DFT results

- Al2 Sc1 Si2(0001) slab [P-3m1], film 12.3 angstroms in thickness: MS2 (remark: doubtful: it includes the strain energy of another functional's geometry) surface energy σ 0.95 J m⁻²
- H2MnOCl2 [Pnma]: HSE12 net magnetic moment μ 0.83 μB/atom
- Co1 Fe4 Ni11 [P4/mmm], palladium substitutional on nickel (site 1 of 4), 4.55% Pd doping: DFT (PBEsol) lattice constant a 3.501 Å, unit-cell parameter c 14.06 Å, avg. dopant–NN distance (12 neighbors) 2.516 Å, relative change in volume per atom 1.609 %
- Cu1 Ni1 Zr2(001) slab [P21/m], film 17.8 angstroms in thickness: hybrid DFT (HSE06) (remark: doubtful: it includes the strain energy of another functional's geometry) surface energy σ 2.05 J m⁻²